{"compound": "BaAl", "space_group": "P63/mmc", "method": "r²SCAN+rVV10", "Drude plasma energy ħΩ_p [eV]": 1.41, "r.m.s. Fermi speed [×10⁵ m/s]": 3.45, "λ × ρ0 [×10⁻¹⁶ Ω m²]": 91.1, "minimum plasma energy ħω_p [eV]": 1.40, "max. plasma freq. [eV]": 1.42, "ρλ product along the best axis [×10⁻¹⁶ Ω m²]": 84.6}
{"compound": "SrNbO3", "space_group": "Imma", "method": "r2SCAN", "4d orbital population per Nb atom (occupied states)": 3.0, "EF-referenced center of mass of the occupied Nb 4d partial DOS [eV]": -5.55, "2p orbital population per O atom (occupied states)": 5.0, "EF-referenced center of mass of the occupied O 2p partial DOS [eV]": -6.14}
{"compound": "Li2Cu5Si4O14", "space_group": "P-1", "method": "r²SCAN shifted to the HSE06 gap", "principal refractive index at 589 nm (31° from b)": 1.70, "principal refractive index at 589 nm (61° from b)": 1.85, "n (λ = 589 nm, E at 44° to a)": 1.87}
{"compound": "La3Zn2In", "space_group": "P4/mmm", "method": "r2SCAN", "density of states at the Fermi energy [per eV per atom]": 0.88}